Calculated properties

1. the reaction NH3* → NH2* + H* on Ru(10-15) precovered with 1.2 dmbd per nm², 1.69 nm² cell, dmbd: 2,3-dimethylbutadiene: optB88-vdW//rev-vdW-DF2 (remark: the same calculation in rev-vdW-DF2 missed its lab check on clean surfaces' barriers; the clean surface's cell may differ in width) change in transition-state energy from the clean surface, with both energies relative to the gas 0.03 eV
2. cobalt silicide (CoSi$_2$) [Fm-3m, cubic], H bound to the Si vacancy: PBEsol on rescaled r²SCAN geometries (remark: not checked against measurements) log10 of the vacancy concentration per host atom required to trap 50% of the H at 100 °C -12.1, log10 of the vacancy concentration per host atom required to trap 50% of the H at 400 °C -6.9, log10 of the vacancy concentration per host atom required to trap 50% of the H at 800 °C -4.5